Calculated properties

crystal  space group  case  theory  remark  result
Ta3Os  Pm-3n, no. 223  pair: Os Ta  PET-MAD, in a cluster expansion on structures that the potential relaxed and DFT didn't  or higher  disordering temperature T_dis (MLIP-CE) 4000 K; complete disordering temperature (MLIP-based cluster expansion) 4000 K
TaNi6Al  P4/mmm  pair: Al Ta  PET-OMATPES, in a cluster expansion on structures that the potential relaxed and DFT didn't  -  disordering temperature T_dis (MLIP-CE) 719 K; complete disordering temperature (MLIP-based cluster expansion) 732 K; proportion of antisites at 1000 K predicted by a cluster expansion of machine learning interatomic potential energies 50 %; ordering energy from an MLIP-based cluster expansion 14 meV/atom
K2YCuSb2  P-4m2  pair: Cu Y  PET-MAD, in a cluster expansion on structures that the potential relaxed and DFT didn't  -  disordering temperature T_dis (MLIP-CE) 2391 K; complete disordering temperature (MLIP-based cluster expansion) 2615 K; proportion of antisites at 1000 K predicted by a cluster expansion of machine learning interatomic potential energies 0.0 %; ordering energy from an MLIP-based cluster expansion 76 meV/atom
LiLuPtIn  F-43m, no. 216  pair: In Lu  PET-MAD, in a cluster expansion on structures that the potential relaxed and DFT didn't  or higher  disordering temperature T_dis (MLIP-CE) 4000 K; complete disordering temperature (MLIP-based cluster expansion) 4000 K
Ba2TaMoO6  Fm-3m, no. 225  pair: Mo Ta  PET-OMATPES, in a cluster expansion on structures that the potential relaxed and DFT didn't  -  disordering temperature T_dis (MLIP-CE) 2380 K; complete disordering temperature (MLIP-based cluster expansion) 2490 K; proportion of antisites at 1000 K predicted by a cluster expansion of machine learning interatomic potential energies 0.1 %; ordering energy from an MLIP-based cluster expansion 28 meV/atom
Pt5Bi4Te2  P-3m1, no. 164  pair: Bi Te  PET-MAD, in a cluster expansion on structures that the potential relaxed and DFT didn't  -  disordering temperature T_dis (MLIP-CE) 1071 K; proportion of antisites at 1000 K predicted by a cluster expansion of machine learning interatomic potential energies 24.9 %; ordering energy from an MLIP-based cluster expansion 35 meV/atom
Ba2NbMoO6  Fm-3m, no. 225  pair: Mo Nb  PET-OMATPES, in a cluster expansion on structures that the potential relaxed and DFT didn't  -  disordering temperature T_dis (MLIP-CE) 1215 K; complete disordering temperature (MLIP-based cluster expansion) 1329 K; proportion of antisites at 1000 K predicted by a cluster expansion of machine learning interatomic potential energies 6.1 %; ordering energy from an MLIP-based cluster expansion 15 meV/atom
orthorhombic LuFeO3  Pnma  pair: Fe Lu  PET-OMATPES, in a cluster expansion on structures that the potential relaxed and DFT didn't  or higher  disordering temperature T_dis (MLIP-CE) 4000 K; complete disordering temperature (MLIP-based cluster expansion) 4000 K
NaCuVF6  Pc, no. 7  pair: Cu V  PET-OMATPES, in a cluster expansion on structures that the potential relaxed and DFT didn't  -  disordering temperature T_dis (MLIP-CE) 1271 K; complete disordering temperature (MLIP-based cluster expansion) 1316 K; proportion of antisites at 1000 K predicted by a cluster expansion of machine learning interatomic potential energies 4.4 %; ordering energy from an MLIP-based cluster expansion 20 meV/atom
Ni3Ga  Pm-3m, no. 221  pair: Ga Ni  PET-OMATPES, in a cluster expansion on structures that the potential relaxed and DFT didn't  -  disordering temperature T_dis (MLIP-CE) 1900 K; complete disordering temperature (MLIP-based cluster expansion) 2060 K; proportion of antisites at 1000 K predicted by a cluster expansion of machine learning interatomic potential energies 0.2 %; ordering energy from an MLIP-based cluster expansion 113 meV/atom
Na4CrSe2Br3  R-3m, no. 166  pair: Br Se  PET-OMATPES, in a cluster expansion on structures that the potential relaxed and DFT didn't  or higher  disordering temperature T_dis (MLIP-CE) 4000 K; complete disordering temperature (MLIP-based cluster expansion) 4000 K